Within r²SCAN, Al9Ni2Ba (P6/mmm) is found to have a reflectance at 450 nm of 63 %, a reflectance at 550 nm of 64 %, a reflectance at 633 nm of 65 % and a reflectance at 650 nm of 65 %. Within r²SCAN, AuSiAs (C2) is found to have a n(As 4p) per atom summed over filled states of 3.5 and an arsenic 4p band centre (filled states only, valence band top at zero) of -3.61 eV. CaPtN (P42/mmc) was studied in r²SCAN, where its ρλ product along the least favorable axis equals 330 ×10⁻¹⁶ Ω m². In experiments on FeCo (phase not stated), the saturation magnetisation is 2.4 T (approximate value, 50% Co). FeCo (Fd-3m) was studied in r²SCAN, where its volume magnetization μ_0M equals 2.40 T and its Fermi-level spin polarization equals -59 %.